DFT results

HSE06 ΔSCF on r²SCAN+rVV10 geometries predicts that a Ga atom (in C4H10Ga; bonded to 2 C, and to 2 O of the surface) of reacted GaEt3 (split into C4H10Ga (on O) and C2H5 (on Ga)) on bare amorphous InGaZnO4 (coverage 0.86 per nm²) (remark: its lab check passed, but had no case like this; one small patch, and a learned potential made the glass; other products may be lower) has a Ga 2p3/2 BE shift from the substrate signal of -0.96 eV.

PBEsol ΔSCF on r²SCAN+rVV10 geometries gives a surface Ga atom (bonded to 3 N, and to Cl of the adsorbate; level with the adsorbate-free surface's top heavy atom) beside reacted MoO2Cl2 (split into ClMoO2 (on Ga and N) and Cl (on Ga)) on bare GaN (10$\bar{1}$0) substrate (surface coverage 1.01 nm⁻²) (remark: its lab check passed, but had no case like this; other products may be lower) a Ga 2p3/2 BE shift from the substrate signal of 0.86 eV.

RPBE ΔSCF on r²SCAN+rVV10 geometries predicts that a Ga atom (in C4H10Ga; bonded to 2 C, and to 3 Ru of the surface) of reacted GaEt3 (split into C4H10Ga (on Ru) and C2H5 (on Ru)) on (2×2)-O/Ru(0001) (0.25 ML, hcp hollow) (surface coverage 0.99 nm⁻²) (remark: not checked against measurements; other products may be lower) has a core-level Ga 2p3/2 binding-energy shift (relative to Ga bonded to 3 C in gaseous GaEt3, after adding the adsorbate-free surface's work function) of -1.66 eV.

r²SCAN ΔSCF on r²SCAN+rVV10 geometries predicts that a surface Ga atom (bonded to 3 O, and to O of the adsorbate; 0.1 Å below the adsorbate-free surface's top heavy atom) beside reacted hexafluoroacetylacetone (enol) (split into C5HF6O2 (on Ga and O) and H (on O)) on beta-Ga$_2$O$_3$ (010) (clean surface) (surface coverage 0.73 nm⁻²) (remark: its lab check passed, but had no case like this; the surface is metastable, as it has a lower form; other products may be lower) has a Ga 2p3/2 BE shift from the substrate signal of 0.33 eV, a Ga 2p3/2 XPS shift due to initial-state effects, measured from the substrate's own peak of 0.19 eV and a ΔBE_final(Ga 2p3/2) vs. substrate peak of 0.14 eV.